DFT results

According to anisotropic Eliashberg theory in PBEsol, cubic SnAuAs [P2_13, No. 198] has a critical temperature within the anisotropic Migdal–Eliashberg formalism of 0.0 K.
At the anisotropic Eliashberg theory in PBEsol level, SrCu2 [P6/mmm] shows a critical temperature within the anisotropic Migdal–Eliashberg formalism of 0.0 K.
According to anisotropic Eliashberg theory in PBEsol, Ba2Cd [I4/mmm] has a critical temperature within the anisotropic Migdal–Eliashberg formalism of 0.3 K.
According to anisotropic Eliashberg theory in PBEsol, TiPd3Zn2H [P4/mmm] has a critical temperature within the anisotropic Migdal–Eliashberg formalism of 0.2 K.
According to anisotropic Eliashberg theory in PBEsol, hexagonal ZnCaSi [P6_3/mmc, No. 194] has a critical temperature within the anisotropic Migdal–Eliashberg formalism of 0.0 K.
At the anisotropic Eliashberg theory in PBEsol level, cubic In3CdSb4 [P-43m, No. 215] shows a critical temperature within the anisotropic Migdal–Eliashberg formalism of 0.0 K.
When Tl2Pt (I4/mcm) is measured, the superconducting temperature is 1.58 K (C16). According to anisotropic Eliashberg theory in PBEsol, tetragonal Tl2Pt [I4/mcm, No. 140] has a critical temperature within the anisotropic Migdal–Eliashberg formalism of 1.2 K.
According to anisotropic Eliashberg theory in PBEsol, trigonal GaCu2Ba2 [P-3m1, No. 164] has a critical temperature within the anisotropic Migdal–Eliashberg formalism of 2.5 K.
According to anisotropic Eliashberg theory in PBEsol, orthorhombic lanthanum tritelluride (LaTe3) [Cmcm, No. 63] has a critical temperature within the anisotropic Migdal–Eliashberg formalism of 1.5 K.
According to anisotropic Eliashberg theory in PBEsol, Pd5AlI2 [I4/mmm] has a critical temperature within the anisotropic Migdal–Eliashberg formalism of 0.0 K.
According to anisotropic Eliashberg theory in PBEsol, CsCl-type TlLa has a critical temperature within the anisotropic Migdal–Eliashberg formalism of 0.6 K.
As measured, Pd2LaB2C (I4/mmm) has a superconducting temperature of 1.8 K (LuNi2B2C type). According to anisotropic Eliashberg theory in PBEsol, tetragonal Pd2LaB2C [I4/mmm, No. 139] has a critical temperature within the anisotropic Migdal–Eliashberg formalism of 1.3 K.
According to anisotropic Eliashberg theory in PBEsol, tetragonal CuRhH [P4/mmm, No. 123] has a critical temperature within the anisotropic Migdal–Eliashberg formalism of 0.5 K.
According to anisotropic Eliashberg theory in PBEsol, Ag2Pb3Bi [Fmm2] has a critical temperature within the anisotropic Migdal–Eliashberg formalism of 2.6 K.
According to anisotropic Eliashberg theory in PBEsol, cubic Pb3Lu [Pm-3m, No. 221] has a critical temperature within the anisotropic Migdal–Eliashberg formalism of 4.0 K.
At the anisotropic Eliashberg theory in PBEsol level, orthorhombic PdBa [Cmcm, No. 63] shows a critical temperature within the anisotropic Migdal–Eliashberg formalism of 0.0 K.
According to anisotropic Eliashberg theory in PBEsol, trigonal SbSeS [P3m1, No. 156] has a critical temperature within the anisotropic Migdal–Eliashberg formalism of 10.6 K.
At the anisotropic Eliashberg theory in PBEsol level, trigonal Cu2CaLiAs2 [P-3m1, No. 164] shows a critical temperature within the anisotropic Migdal–Eliashberg formalism of 0.0 K.
According to anisotropic Eliashberg theory in PBEsol, tetragonal BiThSb [I4/mmm, No. 139] has a critical temperature within the anisotropic Migdal–Eliashberg formalism of 0.0 K.
As measured, AgTh2 (I4/mcm) has a superconducting temperature of 2.26 K. At the anisotropic Eliashberg theory in PBEsol level, tetragonal AgTh2 [I4/mcm, No. 140] shows a critical temperature within the anisotropic Migdal–Eliashberg formalism of 3.1 K.
According to anisotropic Eliashberg theory in PBEsol, BaAu [Fm-3m] has a critical temperature within the anisotropic Migdal–Eliashberg formalism of 0.0 K.
At the anisotropic Eliashberg theory in PBEsol level, rhombohedral Zr4CN3 [R-3m, No. 166] shows a critical temperature within the anisotropic Migdal–Eliashberg formalism of 5.2 K.
At the anisotropic Eliashberg theory in PBEsol level, pyrite-type palladium diarsenide shows a critical temperature within the anisotropic Migdal–Eliashberg formalism of 0.0 K.
According to anisotropic Eliashberg theory in PBEsol, B2 YRh [Pm-3m] has a critical temperature within the anisotropic Migdal–Eliashberg formalism of 0.0 K.
According to anisotropic Eliashberg theory in PBEsol, rhombohedral HfScN2 [R-3m, No. 166] has a critical temperature within the anisotropic Migdal–Eliashberg formalism of 0.9 K.
According to anisotropic Eliashberg theory in PBEsol, tetragonal In2PtPdBa [I4mm, No. 107] has a critical temperature within the anisotropic Migdal–Eliashberg formalism of 0.2 K.
Experimentally, Mo2C (phase not stated) has a superconducting temperature of 2.9 K. According to anisotropic Eliashberg theory in PBEsol, trigonal dimolybdenum carbide (Mo2C) [P-31m, No. 162] has a critical temperature within the anisotropic Migdal–Eliashberg formalism of 10.9 K.
According to anisotropic Eliashberg theory in PBEsol, cubic GaPdGe [F-43m, No. 216] has a critical temperature within the anisotropic Migdal–Eliashberg formalism of 2.1 K.
At the anisotropic Eliashberg theory in PBEsol level, CaCu2Si2 [I4/mmm] shows a critical temperature within the anisotropic Migdal–Eliashberg formalism of 0.0 K.
As measured, SnSb (phase not stated) has a superconducting temperature of 1.42 K. At the anisotropic Eliashberg theory in PBEsol level, rock-salt SnSb [Fm-3m] shows a critical temperature within the anisotropic Migdal–Eliashberg formalism of 1.7 K.
According to anisotropic Eliashberg theory in PBEsol, LaRu2Ga2B [P4/mmm] has a critical temperature within the anisotropic Migdal–Eliashberg formalism of 0.0 K.
According to anisotropic Eliashberg theory in PBEsol, ReTc3 [P-6m2] has a critical temperature within the anisotropic Migdal–Eliashberg formalism of 4.9 K.